When La2Pd4Zn3Sn (space group P-4m2) is calculated with DFT-r2SCAN, the mean Bader charge (La) is 1.62 e, the mean Bader charge (Pd) is -0.93 e, the mean Bader charge (Zn) is 0.12 e and the mean Bader charge (Sn) is 0.10 e. When K2PaF6 (space group P42/mnm) is calculated with DFT-r2SCAN, the distance to the next valence band of its spin is 0.00 eV.